Computed values

We ran HSE06 hybrid DFT on neutral antisite Pb on the S sublattice (site 1 of 2) in ordered PbS0.5Se0.125Te0.375 (P-1) (cell size N_atoms = 32) and found that its calculated gap between filled and empty levels is 0.000 eV.
When a neutral Li monovacancy in LiRuBi2O6 (P2_1/c) (cell size N_atoms = 40) is calculated with r²SCAN+D3(BJ)-ATM (remark: not the ground state), the calculated gap between filled and empty levels is 0.000 eV.
We ran HSE12s on stannite Cu2ZnGeTe4 and found that its calculated gap between filled and empty levels is 0.449 eV.
When Nb substituting for Ga in chalcopyrite AgGaS2 (I-42d) (1 in 8) is calculated with HSE06 hybrid DFT, the calculated gap between filled and empty levels is 0.923 eV, the net spin moment of the cell is 2 μB and the largest spin moment on one atom is 1.254 μB.